First-principles data

When Hf3Ni8Cu in R3m is calculated with DFT (r2SCAN), the states at the Fermi level per eV per atom of its element (Hf 5d) is 0.60, the states at the Fermi level per eV per atom of its element (Ni 3d) is 0.64 and the states at the Fermi level per eV per atom of its element (Cu 3d) is 0.10.
We ran DFT (r2SCAN) on Fe3Ni12Ga in No. 123 and found that its mean Bader basin volume (Fe) is 10.1 Å³, its mean Bader basin volume (Ni) is 11.1 Å³ and its mean Bader basin volume (Ga) is 11.0 Å³.
We ran DFT (r2SCAN) on YNi2Sn in No. 225 and found that its mean Bader charge (Y) is 1.56 e, its mean Bader charge (Ni) is -0.64 e and its mean Bader charge (Sn) is -0.28 e.
We ran r²SCAN+rVV10 on KTl2AsI6 in R3 and found that its energy above hull is 72 meV/atom, its cohesive energy is 2.38 eV/atom, its density is 5.10 g/cm³ and its formation energy with spin-orbit coupling is -0.600 eV/atom.